Within r2SCAN+rVV10, NaTb3Se4 in Pm-3m, cubic is found to have a density ρ of 7.09 g/cm^3, an E_hull (compound itself excluded from the hull) of -1 meV per atom and a total DOS at the Fermi energy of 0.22 per eV per atom.
BiScSe3 in Pnma, orthorhombic was studied in r2SCAN+rVV10 (remark: no self-trapped carrier was found), where its self-trapping energy of the electron polaron equals 0.00 eV and its energy gain from electron self-localization on a metal or metalloid atom equals 0.00 eV.
The neutral nitrogen vacancy in HfZr4N6 in C2/m, monoclinic was studied in r2SCAN, where its M_tot(with vacancy) − M_tot(pristine) equals 0.00 Bohr magnetons.
Within r2SCAN, HfPt4 in I4/m, tetragonal is found to have a total magnetic moment per atom of 0.00 Bohr magnetons per atom.
stannite Cu2ZnGeS4 in I-42m, tetragonal was studied in a search for surface states (r2SCAN), where its computed in-gap extent of unoccupied surface states below the bulk CBM equals 0.00 eV, its computed in-gap extent of occupied surface states above the bulk VBM equals 0.00 eV and its computed energy range of the band gap covered by surface states equals 0.00 eV.
Within r2SCAN, the (111) surface of half-Heusler MgPdSb in F-43m is found to have a surface energy γ of 0.91 J m⁻².
Within r2SCAN, the dilute limit of P doping in Ti2NbC3 in Pnma, orthorhombic is found to have a solution energy of P on the C site of 0.29 eV, a C-site substitutional solution enthalpy of P at solute saturation of 1.86 eV and a relaxation volume of P on the C site of 9.7 Å^3.
A (001) slab of InTe5 in Cm, monoclinic was studied in r2SCAN+rVV10, where its surface energy γ equals 0.33 J m⁻².
Within r2SCAN, a (102) slab of BaMg4Si3 in P4/mmm, tetragonal (remark: on (102), nearest to Ba and Si) is found to have a r2SCAN E_act for H2_ads dissociation of 0.50 eV, a r²SCAN barrier height Eb for dissociative chemisorption of gaseous H2 of 0.421 eV, a r2SCAN final-state (FS) energy of H2 split into neighbouring adsorbates of 0.23 eV and a r2SCAN transition-state energy for H2 dissociation of 0.42 eV.
Within r2SCAN+rVV10, a (010) slab of CuGeSiP3 in Cm, monoclinic is found to have a surface energy γ of 1.03 J m⁻².
Fe6CoAl in P4/mmm was studied in r2SCAN, where its mean E_vac for a set of vacancies equals 1.63 eV.
Within the RPA on formation and cohesion (on r2SCAN's orbitals), Hf2Ta2C3 in C2/m, monoclinic is found to have a formation energy E_f at the RPA level of -0.87 eV atom⁻¹ and a cohesive energy in the random-phase approximation of 8.03 eV atom⁻¹.
A (100) slab of CaYAlO4 in I4mm, tetragonal was studied in r2SCAN+rVV10, where its electron affinity (semilocal DFT) equals 1.03 eV and its ionisation potential from a semi-local functional equals 5.07 eV.
MgSeO3 in Pnma was studied in r2SCAN+rVV10, where its bulk modulus B0 equals 99 GPa.
Within r2SCAN, MoCo2 in Cmcm, orthorhombic is found to have an average volume per atom of 12.3 Å³/atom.
In31WTe16S32 in Cm, monoclinic was studied in r2SCAN+rVV10, where its average volume per atom equals 30.7 Å³/atom.
A (10-1) slab of In7GaSe20 in Cm, monoclinic was studied in r2SCAN+rVV10 (remark: may be polar), where its surface energy γ equals 0.24 J m⁻².
A neutral O vacancy in Na2SiO3 in Cmc21 was studied in HSE06, where its M_tot(with vacancy) − M_tot(pristine) equals 0.00 Bohr magnetons.
Within r2SCAN+rVV10, a (100) slab of Nb2Te3 in C2/m, monoclinic is found to have a vacuum work function of 4.73 eV.
Ta2V3Ru in P6_3/mmc, hexagonal was studied in r2SCAN+rVV10, where its elastic shear modulus equals 88 GPa and its tensile modulus equals 236 GPa.
tetragonal NbO(PO4) was studied in r2SCAN, where its total magnetic moment per atom equals 0.00 Bohr magnetons per atom.
Within PBEsol, CuNb2CS2 in P3m1 is found to have a density ρ of 6.32 g/cm^3, an E_hull (compound itself excluded from the hull) of 37 meV per atom and a total DOS at the Fermi energy of 0.29 per eV per atom.
Li2CaGeO4 in I-42m, tetragonal was studied in the study of doping limits (r2SCAN, against HSE06's band edges), where its n-type doping limit below the conduction band minimum equals 1.30 eV.
Within r2SCAN+rVV10, Sr2LaGa11O20 in Cm, monoclinic is found to have a DOS effective mass of electrons mde of 0.34 mₑ, a hole density-of-states effective mass of 8.48 mₑ, a closest approach in energy of the next band to the lowest conduction band in the vicinity of the CBM of 1.64 eV, an effective electron mass mn* in the direction of lowest mass of 0.34 mₑ, an electron effective mass in the heaviest direction of 0.37 mₑ and an energy of the lowest opposite-spin conduction state above the conduction band minimum of 0.00 eV.